Simulation summary

gaseous 1,3-C4F6, name: hexafluoro-1,3-butadiene; G0W0@ωB97X-D3(BJ)//ωB97X-D3(BJ) (remark: not checked against measurements); negative of the energy of occupied level 17 relative to vacuum, counted from the highest, degenerate levels grouped: 39.0 eV; negative of the energy of occupied level 18 relative to vacuum, counted from the highest, degenerate levels grouped: 40.8 eV